Computed values

| crystal | space group | system | method | remark | result |
|---|---|---|---|---|---|
| cesium sodium ytterbium chloride Cs2NaYbCl6 | Fm-3m, No. 225 | -1.2% biaxial strain parallel to (001) | TASK | doubtful | m_h* (harmonic average over directions) 1.986 m_0 |
| Mg2Cd4SeTe5 | Cm, No. 8 | - | DFT-r2SCAN | - | conduction-band effective mass 0.13 m_0 |
| thallium bismuth oxide Tl2BiO5 | C2/c, No. 15 | under uniaxial strain of -2.25% in the [100] direction | DFT-r2SCAN | - | length of lattice vector a 11.28 Å; lattice constant b 5.843 Å; lattice constant c 7.815 Å; ρ 9.527 g/cm3; mean NN distance 2.190 Å; shortest O nearest-neighbour distance 2.160 Å |
| K6OSe2 | P-3m1, No. 164 | under +4.5% shear between [1-100] and [0001] | DSH | - | computed E_gap 3.83 eV |